Ge2Ni4Si2Zr3 [Immm, no. 71] was studied in r²SCAN, where its mean imaginary part of the interband dielectric function from 800 to 2500 nm equals 32.
Within r²SCAN, IrMo2Ti8 [C2/m, no. 12] is found to have a modulus of rigidity of 59.7 GPa, a Young modulus of 158 GPa, a transverse contraction ratio of 0.33, a mass density of 7.17 g/cm^3, an incompressibility K of 151 GPa and a Ranganathan–Ostoja-Starzewski anisotropy index of 0.07.
Within r2SCAN+rVV10, K8PbTe6 [I-42m, no. 121] is found to have a real part of the dielectric constant at a wavelength of 633 nm of 5.3 and an imaginary permittivity ε″ at 633 nm of 0.20.
Within r2SCAN+rVV10 shifted to the HSE06 gap, Br5CsLiY [C2/c, no. 15] is found to have a zero-frequency electronic refractive index of 1.74, a clamped-ion dielectric permittivity ε(∞) of 3.03, a RI at 589 nm of 1.77, a static electronic birefringence of 0.022, a Δn at 589 nm of 0.024 and an Abbe no. of 31.